Crystal, Space group, System, Theory, Remark, Result
Na2KP (010), Pmmn, thickness t = 9.6 Å, HSE12, -, ionization potential 2.96 eV
InCdSbS, R3m, "Ag substituting for Cd, on 1 of 7 sublattice sites", HSE06, doubtful: it includes the strain energy of another functional's geometry, ΔE_sub 1.02 eV
Ni7As2Te, I4/mmm, -, PET-OMat-S (machine-learned potential), without LO-TO splitting, highest Γ-point phonon frequency 274 cm^-1
MoW (010), Cmme, thickness t = 4.5 Å, EAM (force field), -, E_surf 2.36 J m-2
NbHf2C3, P-3m1, "Ti substituting for Hf, on 1 of 8 sublattice sites", r2SCAN, -, ΔE_sub 0.48 eV
AuCu2In4, C2/m, "(100) surface, 7.1 Å film", r2SCAN+SOC, -, E_surf 0.90 J m-2
ilmenite-type MgGeO3 (10-11), -, thickness t = 8.2 Å, r2SCAN, -, electron affinity 3.06 eV
BaSr3O8, Immm, -, PBEsol, -, "direction-averaged optical dielectric constant 3.457; n_avg (long-wavelength limit, mean over directions) 1.859"